Calculated properties

- corundum (Al2O3), substitutional carbon impurity at the oxygen site neighboring a substitutional carbon impurity at the oxygen site, charge-state-specific ground-state geometry: HSE06 (remark: the supercell may bias an open shell's anisotropy; it may have changed its form; not checked against measurements) (+2/+1) charge transition level above the VBM at +2% biaxial strain in the (001) plane 3.529 eV